zinc-blende GeSi (F-43m), Mg on Si's site, ordered model, neutral, 2 unpaired electrons, 1e20 defects/cm³ | PBEsol (partly with r2SCAN force constants) + T-matrix and Boltzmann transport (remark: the same calculation in r2SCAN missed its lab check; leaves out scattering by the defect's spin or reorientation; the change in the bonds probably reaches beyond the atoms calculated; rough, as its electronic state depends on the k-points; the real, disordered material conducts heat much less well) | reduction of the lattice thermal conductivity at 300 K 66 % | added thermal resistivity at 300 K 18 m K/kW